Computed values

formula, system, theory, remark, total ionization cross section at an incident electron energy of 8 eV [Å²], total ionization cross section at an incident electron energy of 10 eV [Å²], total ionization cross section at an incident electron energy of 12 eV [Å²], total ionization cross section at an incident electron energy of 15 eV [Å²], total ionization cross section at an incident electron energy of 20 eV [Å²], total ionization cross section at an incident electron energy of 30 eV [Å²]
gaseous GaMeI, name: iodo(methyl)gallium, binary-encounter-Bethe (BEB) theory on G0W0 levels//ωB97X-D3(BJ), not checked against measurements, 0.0248, 0.427, 1.75, 3.72, 6.70, 10.2
gaseous Mo(C2Me2)(CO)5, name: (2-butyne)pentacarbonylmolybdenum, binary-encounter-Bethe (BEB) theory on G0W0 levels//ωB97X-D3(BJ), not checked against measurements, 0.173, 1.34, 2.68, 4.82, 11.1, 20.8
gaseous MoH(CO)4, name: tetracarbonylhydridomolybdenum, binary-encounter-Bethe (BEB) theory on G0W0 levels//ωB97X-D3(BJ), not checked against measurements, 0.0342, 0.830, 1.75, 3.14, 6.65, 12.3
gaseous Sc(SH), name: (sulfanyl)scandium, binary-encounter-Bethe (BEB) theory on G0W0 levels//ωB97X-D3(BJ), not checked against measurements; a ground state's spin is unsure; spin-contaminated, 0.621, 1.46, 2.74, 4.49, 6.64, 8.93
gaseous ZnEt(NiPr2), name: (diisopropylamido)(ethyl)zinc, binary-encounter-Bethe (BEB) theory on G0W0 levels//ωB97X-D3(BJ), not checked against measurements, 0.0905, 0.569, 1.34, 4.24, 10.5, 19.6
gaseous Nb(NtBu)H, name: (tert-butylimido)hydridoniobium, binary-encounter-Bethe (BEB) theory on G0W0 levels//ωB97X-D3(BJ), not checked against measurements, 0.383, 1.21, 2.61, 5.39, 10.3, 16.4
gaseous TaH2Cl, name: chlorodihydridotantalum, binary-encounter-Bethe (BEB) theory on G0W0 levels//ωB97X-D3(BJ), not checked against measurements, 0.00981, 0.375, 0.901, 2.57, 5.17, 8.09
gaseous Ta(OMe)4, name: tetramethoxotantalum, binary-encounter-Bethe (BEB) theory on G0W0 levels//ωB97X-D3(BJ), not checked against measurements, 0.241, 0.552, 1.58, 3.84, 9.08, 16.7
gaseous Mn(OH), name: hydroxomanganese, binary-encounter-Bethe (BEB) theory on G0W0 levels//ωB97X-D3(BJ), not checked against measurements, 0.0752, 0.406, 0.874, 1.72, 3.00, 4.60
gaseous Ru(CO)3(CNMe), name: tricarbonyl(methyl isocyanide)ruthenium, binary-encounter-Bethe (BEB) theory on G0W0 levels//ωB97X-D3(BJ), not checked against measurements, 0.192, 1.23, 2.38, 4.13, 8.56, 15.3
gaseous SbMe2(NEtMe), name: (ethylmethylamido)dimethylantimony, binary-encounter-Bethe (BEB) theory on Hartree-Fock orbitals with an ωB97M-V threshold, not checked against measurements, 0.0517, 0.772, 1.72, 3.62, 8.28, 14.9
gaseous HfOF, name: fluorooxohafnium, binary-encounter-Bethe (BEB) theory on G0W0 levels//ωB97X-D3(BJ), not checked against measurements, 0.000634, 0.337, 0.776, 1.76, 3.40, 5.44
gaseous MoCp2(OMe), name: bis(cyclopentadienyl)(methoxo)molybdenum, binary-encounter-Bethe (BEB) theory on G0W0 levels//ωB97X-D3(BJ), not checked against measurements, 0.845, 2.32, 4.62, 8.71, 16.3, 27.1